Q: What does WC give for magnesium dihydride (space group Pa-3, No. 205) (remark: doubtful: it includes the strain energy of another functional's geometry)?
A: The energy relative to the Pbcn phase is 20.00 meV per atom.

Q: What does GGA-PBE give for akimotoite (magnesium metasilicate) (space group R-3, No. 148)?
A: The energy relative to the Pbcn phase is 107.2 meV per atom.

Q: What does PBE+D3(BJ) give for argutite (germanium oxide) (relaxed from the Pnnm structure) (remark: doubtful: it includes the strain energy of another functional's geometry)?
A: The energy relative to the Pbcn phase is -32.58 meV per atom.

Task: estimate the GFN1-xTB (tight binding) result for TiO2(B) (space group C2/m).
Answer: energy relative to the Pbcn phase 32.43 meV per atom